DFT results

TlIn3I2Br2 in P21/m, No. 11 by mBJ => computed TB-mBJ bandgap 1.60 eV